amorphous InGaZnO<sub>4</sub> (a-InGaZnO<sub>4</sub>), mean spectrum of 8 random O atoms, defect-free, quenched sample 1, 1 eV broadening, energy scale calibrated to ZnO's measured peak by r²SCAN with a full core hole (remark: such values missed their lab check; a learned potential made the glass) -> onset of the O K-edge absorption (where the cross-section reaches 0.25 Mb) 532.03 eV, centroid of the O K-edge absorption (over 528 to 548 eV) 538.51 eV, peak energy of the O K-edge absorption (the only peak) 533.9 eV
amorphous In-Ga-Zn oxide (In:Ga:Zn = 4:2:3), O atom (neighbours Ga at 1.94 Å (which has 5 O), Zn at 1.96 Å (4 O), In at 2.21 Å (6 O), In at 2.25 Å (5 O); 2.45 Å from the defect) at an O vacancy (charge 0; the missing O was bonded to 3 In and 1 Zn; nearest metals In at 1.9 Å, In at 2.2 Å, Zn at 2.3 Å, In at 2.3 Å and Zn at 3.2 Å), 1 eV broadening, energy scale calibrated to ZnO's measured peak by r²SCAN with a full core hole (remark: such values missed their lab check; a learned potential made the glass; it may ionize in a larger cell) -> onset of the O K-edge absorption (where the cross-section reaches 0.25 Mb) 531.78 eV, centroid of the O K-edge absorption (over 528 to 548 eV) 538.97 eV, peak energy of the O K-edge absorption (1st of 4 peaks) 533.7 eV, peak energy of the O K-edge absorption (2nd of 4 peaks) 539.8 eV, peak energy of the O K-edge absorption (3rd of 4 peaks) 544.2 eV, peak energy of the O K-edge absorption (4th of 4 peaks) 546.9 eV
amorphous In-Ga-Zn oxide (In:Ga:Zn = 2:1:1), O atom (neighbours Zn at 1.99 Å (which has 4 O), In at 2.08 Å (5 O), In at 2.08 Å (5 O); 2.75 Å from the defect) at an O vacancy (charge 0; the missing O was bonded to 1 In and 2 Ga; nearest metals Ga at 1.6 Å, Ga at 1.6 Å, In at 2.1 Å, Zn at 3.2 Å and In at 3.2 Å), 1 eV broadening, energy scale calibrated to ZnO's measured peak by r²SCAN with a full core hole (remark: such values missed their lab check; a learned potential made the glass) -> onset of the O K-edge absorption (where the cross-section reaches 0.25 Mb) 531.00 eV, centroid of the O K-edge absorption (over 528 to 548 eV) 537.87 eV, peak energy of the O K-edge absorption (1st of 3 peaks) 532.0 eV, peak energy of the O K-edge absorption (2nd of 3 peaks) 535.2 eV, peak energy of the O K-edge absorption (3rd of 3 peaks) 537.5 eV
amorphous indium gallium zinc oxide with an atomic ratio of In:Ga:Zn = 2:1:2, O atom (of a hydroxyl; neighbours Zn at 2.11 Å (which has 4 O), In at 2.28 Å (5 O), In at 2.48 Å (5 O); H at 0.982 Å; 0.98 Å from the defect) at interstitial H (charge +1; as a hydroxyl; nearest metals In at 2.5 Å, Zn at 2.7 Å, In at 2.8 Å, Ga at 2.9 Å and In at 3.1 Å), 1 eV broadening, energy scale calibrated to ZnO's measured peak by LAK with a full core hole on r²SCAN geometries (remark: such values missed their lab check; a learned potential made the glass) -> onset of the O K-edge absorption (where the cross-section reaches 0.25 Mb) 532.65 eV, centroid of the O K-edge absorption (over 528 to 548 eV) 539.16 eV, peak energy of the O K-edge absorption (1st of 5 peaks) 534.1 eV, peak energy of the O K-edge absorption (2nd of 5 peaks) 537.2 eV, peak energy of the O K-edge absorption (3rd of 5 peaks) 539.7 eV, peak energy of the O K-edge absorption (4th of 5 peaks) 544.4 eV
amorphous indium gallium oxide with an atomic In:Ga ratio of 1:1, O atom (neighbours In at 2.12 Å (which has 5 O), In at 2.19 Å (6 O), In at 2.22 Å (6 O), Ga at 2.22 Å (5 O)), defect-free, quenched sample 2, 1 eV broadening, energy scale calibrated to ZnO's measured peak by r²SCAN with a full core hole (remark: such values missed their lab check; a learned potential made the glass) -> onset of the O K-edge absorption (where the cross-section reaches 0.25 Mb) 531.28 eV, centroid of the O K-edge absorption (over 528 to 548 eV) 538.26 eV, peak energy of the O K-edge absorption (1st of 2 peaks) 532.6 eV, peak energy of the O K-edge absorption (2nd of 2 peaks) 539.5 eV
amorphous indium gallium zinc oxide with an atomic ratio of In:Ga:Zn = 1:1:2, O atom (of a hydroxyl; neighbours Ga at 1.87 Å (which has 4 O), Zn at 1.93 Å (4 O); H at 1.012 Å; 1.01 Å from the defect) at interstitial H (charge +1; as a hydroxyl; nearest metals Zn at 2.3 Å, Ga at 2.4 Å, Ga at 2.7 Å, Zn at 2.9 Å and Zn at 3.1 Å), 1 eV broadening, energy scale calibrated to ZnO's measured peak by LAK with a full core hole on r²SCAN geometries (remark: such values missed their lab check; a learned potential made the glass; includes a lasting rearrangement of the glass) -> onset of the O K-edge absorption (where the cross-section reaches 0.25 Mb) 533.72 eV, centroid of the O K-edge absorption (over 528 to 548 eV) 539.67 eV, peak energy of the O K-edge absorption (1st of 2 peaks) 535.8 eV, peak energy of the O K-edge absorption (2nd of 2 peaks) 538.6 eV